| Compound | Symmetry | Case | Functional | Total spin-up minus spin-down population of the Hf atoms [electrons] | Total spin-up minus spin-down population of the N atoms [electrons] | Total spin-up minus spin-down population of the O atoms [electrons] | Total spin-up minus spin-down population of the W atoms [electrons] | Total spin-up minus spin-down population of the Zr atoms [electrons] |
|---|---|---|---|---|---|---|---|---|
| ordered Hf0.5Zr0.5O2 | Pc, no. 7 | N–W complex (N(O)–W(Hf)), polar orthorhombic phase, Hf and Zr in alternate (001) planes, charge -1, spin 1, on the O site with 2 Hf and 2 Zr at a mean 2.19 Å, about C1 symmetry | r2SCAN on HSE06 geometries | 0.04 | 0.07 | 0.34 | 1.44 | 0.10 |